{"formula": "L12 Ni3Ge", "case": "double counting: fixed, bands: r2scan, kelvin: 600", "xc": "r2SCAN+DMFT at 600 K with a fixed double counting", "remark": "with mostly assumed scattering", "thermoelectric power factor S²σ of the paramagnetic phase at 600 K from DMFT [μW/(cm K²)]": 43.3}
{"formula": "Rh6NdSb4", "sg": "P-6m2, no. 187", "case": "gap: HSE06", "xc": "r2SCAN+rVV10, with independent particles", "absorber thickness for OD = 3 at λ = 193 nm [nm]": 54, "film refractive index at 193 nm": 1.93, "extinction coefficient k of the film at 193 nm": 1.95}